{"compound": "FeC4O4", "space_group": "Ibam", "method": "r²SCAN+rVV10", "hole effective mass m_h* harmonically averaged over directions [mₑ]": 2.742}
{"compound": "tetragonal Y-Cu-Pb compound Y2Cu4Pb5", "space_group": "I4/mmm", "method": "HSE06", "DOS within ~0.4 eV of E_F [states/eV per atom]": 0.393}
{"compound": "monoclinic Sn2Cd3SeTe4", "space_group": "Cm", "method": "PET-MAD-S 1.6 (machine-learned potential)", "softest optical mode frequency at q = 0 (negative if unstable) [cm-1]": 22.58}
{"compound": "Pb3SnTi2O9", "space_group": "P4/mmm", "system": "at 1.5 GPa", "method": "PBEsol", "theoretical smallest direct gap [eV]": 1.732}
{"compound": "rhombohedral yttrium arsenide (Y5As)", "space_group": "R-3m", "method": "r²SCAN", "incompressibility [GPa]": 42}
{"compound": "monoclinic BaSrZr2As4O16", "space_group": "C2/m", "method": "PET-OMat-S (machine-learned potential)", "V/N [A^3/atom]": 16.3}
{"compound": "TaCo2Ni", "space_group": "I-4m2", "system": "+1.5% shear strain between [100] and [001]", "method": "r²SCAN", "DOS within ~0.2 eV of E_F [states/eV per atom]": 0.501, "mean magnitude of the group velocity on the Fermi surface [10⁵ m/s]": 3.761, "spin polarisation near the Fermi level [%]": -33.92, "largest local spin magnetic moment μ_spin [μ_B]": 1.411, "total energy per atom referenced to zero strain [meV/atom]": 1.262, "shearing stress (τ) [GPa]": 2.215}
{"compound": "tetragonal Mg-Pd-Co compound Mg5Pd4Co", "space_group": "P4/mmm", "method": "r²SCAN", "crystal density [g/cm3]": 6.637, "mean distance to the closest neighbouring atom [Å]": 2.689, "length of lattice vector a [Å]": 3.143, "unit cell dimension c [Å]": 15.36, "average nearest-neighbor distance at the 8-coordinate Co site [Å]": 2.630}
{"compound": "monoclinic cesium aluminum sulfide (CsAlS2)", "space_group": "C2/c", "system": "uniaxially strained by -1.5% along [010]", "method": "HSE06", "average electron effective mass [mₑ]": 0.33}
{"compound": "TaPd7", "space_group": "Fm-3m", "method": "PET-MAD-S 1.6 (machine-learned potential)", "remark": "without LO-TO splitting", "maximum zone-center phonon frequency (no LO-TO splitting) [cm-1]": 220}
{"compound": "orthorhombic V-Co-Ni compound V2Co3Ni3", "space_group": "Pmmm", "method": "PET-OMat-S (machine-learned potential)", "softest optical mode frequency at q = 0 (negative if unstable) [cm-1]": 153.6}
{"compound": "Cu2TlAlSe4", "space_group": "Ama2", "method": "r²SCAN", "energy difference ΔE with respect to the I-42m ordered configuration [meV/atom]": 34.77}
{"compound": "tetragonal Fe-Pt-Pd-Ni compound Fe4PtPd2Ni3", "space_group": "P4mm", "method": "PBEsol", "formation energy from the elements [eV atom⁻¹]": -0.02}
{"compound": "monoclinic Y6N5F", "space_group": "C2/m", "system": "+1% isotropic strain within the (001) plane", "method": "r²SCAN", "longest N–X distance (X = first-shell neighbor) [Å]": 2.496, "strain along the (001) plane normal [%]": -0.545}
{"compound": "monoclinic barium aluminum oxide (BaAl4O7)", "space_group": "C2/c", "system": "uniaxially strained by +1.2% along [001]", "method": "r²SCAN", "V/N [A^3/atom]": 13.9}
{"compound": "monoclinic Nb2V2Cr6CoNi", "space_group": "P2/m", "method": "HSEsol", "theoretical energy band gap [eV]": 0.00}
{"compound": "In2AlP2As", "space_group": "Cm", "method": "TPSSh", "theoretical energy band gap [eV]": 1.60}
{"compound": "monoclinic strontium mercury phosphide (Sr3Hg2P4)", "space_group": "C2/m", "system": "using the Sr3Zn2P4 cell parameters", "method": "PET-MAD-S 1.6 (machine-learned potential)", "incompressibility [GPa]": 71}
{"compound": "rhombohedral Co-Cu compound Co3Cu2", "space_group": "R-3m", "method": "TM", "remark": "doubtful: it includes the strain energy of another functional's geometry", "formation energy from the elements [eV atom⁻¹]": 0.05}
{"compound": "orthorhombic lithium pertechnetate (LiTcO4)", "space_group": "Cmcm", "method": "mTASK", "50th-percentile optical transition energy [eV]": 8.053}
{"compound": "trigonal strontium barium telluride (SrBa2Te3)", "space_group": "P-3m1", "method": "r²SCAN", "theoretical smallest direct gap [eV]": 2.483}
{"compound": "rhombohedral In2Ga3As2Sb3", "space_group": "R3m", "system": "-0.8% isotropic strain within the (0001) plane", "method": "r²SCAN", "total energy per atom referenced to zero strain [meV/atom]": 1.451, "avg. in-plane stress (+ = tension) [GPa]": -0.965}
{"compound": "monoclinic InGaSbAs", "space_group": "Cm", "system": "under 2 GPa pressure", "method": "r²SCAN", "length of lattice vector a [Å]": 14.22, "lattice parameter b [Å]": 4.278, "unit cell dimension c [Å]": 7.415, "crystal density [g/cm3]": 5.700, "mean distance to the closest neighbouring atom [Å]": 2.545, "shortest Ga–neighbor distance in the first coordination shell [Å]": 2.446}
{"compound": "Nb2MnPt9", "space_group": "P4/mmm", "method": "PBEsol", "remark": "without LO-TO splitting", "maximum zone-center phonon frequency (no LO-TO splitting) [cm-1]": 223}